Calculated properties

Ta₂TiO₆ [Cm, no. 8]
functional: LDA
remark: doubtful: it includes the strain energy of another functional's geometry
ΔE relative to the C2/m ordered structure (67% unlike pairs): -20.01 meV/atom

CsAgAu₂Se₂ [C2/m, no. 12], C2/m order with 33% unlike pairs
functional: SevenNet-l3i5 (machine-learned potential)
ΔE relative to the C2/m ordered structure (67% unlike pairs): 1.239 meV/atom